Computed values

| Crystal | Space group | System | Theory | Remark | Result |
|---|---|---|---|---|---|
| NH2 adsorption complex on graphite(0001) | - | molecular adsorption, coverage 0.77 nm⁻² | rev-vdW-DF2//r²SCAN+rVV10 | not checked against measurements | electronic adsorption energy ΔE_ads, exothermic negative -0.16 eV |
| amorphous In-Ga-Zn oxide (In:Ga:Zn = 10:1:1) | - | O atom (bonded to 3 In; 2.90 Å from the defect) at an O vacancy with one H 2.7 Å away (charge -1; as H on metal; the missing O was bonded to 3 In; the metals nearest to the vacant site are Ga at 1.6 Å, In at 2.1 Å, In at 2.1 Å, In at 2.2 Å and In at 3.9 Å) | r2SCAN | such values missed their lab check; a learned potential made the glass; it may ionize in a larger cell; metals trap two of the electrons, and in HSE06 such forms are almost never as stable as charge +1 | nuclear quadrupole coupling constant C_Q of ¹⁷O 4.34 MHz; electric field gradient asymmetry parameter 0.45 |
| the reaction CoCp(CO)2* → CoCp(CO)* + CO* on Si-terminated CoSi2(111) precovered with 2.7 N(CH3)2 per nm² | - | 1.49 nm² cell | rev-vdW-DF2 | this method missed its lab check on clean surfaces' barriers | activation energy from the adsorbed reactant 0.47 eV; apparent activation barrier, referenced to the gas-phase reactant -0.73 eV; E_TS(covered) − E_TS(clean), both relative to the gas phase -0.26 eV |
| bare (111) surface of Cu2O | - | etch step CF4(g) → CF3 (near the surface, with no covalent bond to it) + F (on 1 Cu), with the surface's Cu-Cu and Cu-Cu formed (CF4 breaking its C-F bond), simulation cell of 1.24 nm² | HSE06-D3(BJ)//r²SCAN+rVV10 | not checked against measurements; the surface is metastable, as it has a lower form | reactant adsorption energy (negative if bound) -0.18 eV |
| zinc-blende Si0.5Ge0.5 | F-43m | Mn_Si center, ordered alloy, q = +1, S = 1, approximately Td symmetry | r²SCAN on HSE06 geometries | may be spin-contaminated | sum of Ge atomic spin populations -1.35 electrons; sum of Mn atomic spin populations 3.93 electrons; sum of Si atomic spin populations -0.58 electrons |
| the aqueous cleavage of the Al-O bond of AlF2(H2O)-OAl(OH)2(H2O) (a cluster model of Al2O3) by H2O2 (keeping its O-O bond) | - | 3 further explicit waters, etchant at 1 mol/L, a path on which the metal first binds the new group | B3LYP-D4/C-PCM | this method missed its lab check; the metal has fewer neighbors than in many solids, so may react far more easily than its film; the metal may hold too few waters; ωB97M-V's barriers on metals are below measured ones; forms with a further bridge, which can be much lower, were left out | increase in Gibbs energy at 25 °C across the pair of points setting the barrier in ωB97M-V 64.8 kJ/mol |
| parallel two-layer stack with PtS2 (AbC) below and MgCl2 (BcA) above | - | atomic planes listed from the bottom, A/B/C for anions, layers strained to share one in-plane unit cell | HSE06-D3(BJ) on r²SCAN+rVV10 geometries | not checked against measurements; sensitive to the layer spacing, which this method didn't relax | ΔE relative to AbC AbC stacking 3.93 meV per unit cell |
| Si2N2O | Cmc21 | B_Si-N_O complex, charge 0, spin 1, about C1 symmetry, nucleus: N with 1 B at 1.56 Å and 2 Si at 1.72 Å, 2.47 Å from the atom with the most spin | r²SCAN on HSE06 geometries | in a test radical the isotropic part was over 25% off the all-electron value | isotropic ¹⁴N hfcc 7.09 MHz; dipolar hyperfine coupling T of ¹⁴N (A∥ = A_iso + 2T) 2.77 MHz |